MgSnI4 (P21/m)
functional: DFT (r2SCAN)
shear elastic modulus: 6 GPa
Young's modulus of elasticity: 14 GPa

W3Mo5 (Pmm2)
functional: DFT (r2SCAN)
shear elastic modulus: 139 GPa
Young's modulus of elasticity: 360 GPa

Mg2S2Cl3 (C2)
functional: DFT (r2SCAN)
volume: 25.8 Å3/atom

orthorhombic FePd3Tl (Cmmm, orthorhombic)
functional: DFT (r2SCAN)
calculated density: 11.94 g/cm³
signed distance to the hull of all other phases (positive above): 23 meV/atom
cohesion energy: 3.99 eV per atom
total density of states (TDOS) at E_F: 0.35 per eV per atom

trigonal KY2Zr3N6 (P-3m1, trigonal)
functional: r²SCAN+rVV10
ΔH_f: -1.83 eV per atom

(10-11) rhombohedral Pd3Se8 surface (R-3, rhombohedral), slab: large
functional: RPBE
H adsorption energy (RPBE): 0.05 eV
energy of adsorption of CO (GGA-RPBE): -0.04 eV
RPBE adsorption energy of H relative to that of CO: 0.09 eV

rhombohedral LiZr2TaC2S2 (R-3m, rhombohedral)
functional: DFT (r2SCAN)
volume: 14.4 Å3/atom

tetragonal LiMnSe2 (I-42d, tetragonal)
functional: the study of a magnetic slab (r²SCAN)
calculated surface band gap in the insulating spin channel: 1.70 eV